Simulation summary

When MgAg2Al (space group P4/mmm, #123) is calculated with r2SCAN, the width of hyperbolic range is 0.00 eV and the mean interband ε2 from 800 to 2500 nm is 16. We ran r2SCAN on Y2RhAu3Ga4 (space group P-4m2, #115) and found that its width of hyperbolic range is 0.00 eV and its mean interband ε2 from 800 to 2500 nm is 32. We ran r2SCAN on Fr4Pa3O10 (space group I4/mmm, #139) and found that its width of hyperbolic range is 0.00 eV and its mean interband ε2 from 800 to 2500 nm is 0.98. We ran r2SCAN on LaCu8Al4 (space group I4/mmm, #139) and found that its width of hyperbolic range is 0.00 eV and its mean interband ε2 from 800 to 2500 nm is 50. When CaRhZn (space group Pnma, #62) is calculated with r2SCAN, the width of hyperbolic range is 0.00 eV and the mean interband ε2 from 800 to 2500 nm is 30. When Y8P3Te4S (space group R-3m, #166) is calculated with r²SCAN+rVV10, the width of hyperbolic range is 0.68 eV and the mean interband ε2 from 800 to 2500 nm is 9.7. We ran r2SCAN on BaIrAl6 (space group P4/mmm, #123) and found that its width of hyperbolic range is 0.00 eV and its mean interband ε2 from 800 to 2500 nm is 36. We ran r2SCAN on CoCuSb2 (space group P-3m1, #164) and found that its width of hyperbolic range is 0.00 eV and its mean interband ε2 from 800 to 2500 nm is 29. We ran r2SCAN on TaAl14 (space group P42/mnm, #136) and found that its width of hyperbolic range is 0.00 eV and its mean interband ε2 from 800 to 2500 nm is 108. When MgNiPt2 (space group I4/mmm, #139) is calculated with r2SCAN, the width of hyperbolic range is 0.00 eV and the mean interband ε2 from 800 to 2500 nm is 33. When LiCa2Pd3 (space group R-3m, #166) is calculated with r2SCAN, the width of hyperbolic range is 0.00 eV and the mean interband ε2 from 800 to 2500 nm is 28. We ran r2SCAN on HfPd5In4 (space group P4/mmm, #123) and found that its width of hyperbolic range is 0.00 eV and its mean interband ε2 from 800 to 2500 nm is 34.